Rh dissolved in tantalum nitride [P-6m2] (chemical potentials bounded by the elemental phases or spontaneous vacancy formation, competing compounds not considered) was studied in PBEsol on r2SCAN geometries (remark: the same calculation in r2SCAN missed its lab check), where its equilibrium activation energy of diffusion by Ta vacancies, from its most stable site (Ta-rich) equals 6.50 eV, its equilibrium activation energy of diffusion by N vacancies, from its most stable site (Ta-rich) equals 8.49 eV, its equilibrium activation energy of diffusion by Ta vacancies, from its most stable site (N-rich) equals 3.83 eV and its equilibrium activation energy of diffusion by N vacancies, from its most stable site (N-rich) equals 16.49 eV.